Computed values

V2CdBr6 (space group C2/m), 2D form, 2 layers by HSE06+D3 (remark: not the ground state) => energy of cleavage 0.16 J m-2
CoNiInSb (space group P21), (100) slab, 9.7 Å film by WC (remark: doubtful: it includes the strain energy of another functional's geometry) => surface energy γ 0.92 J m-2